Calculated properties

RPBE on r2SCAN+rVV10 geometries gives Li adatom on freestanding pristine h-BN monolayer, biaxially stretched by 2% (remark: the same calculation in r2SCAN+rVV10 missed its lab check) an adsorption energy at the most stable site, relative to the isolated atom (positive = bound) of -0.06 eV and a transition-state energy for penetration relative to the free atom of 6.28 eV.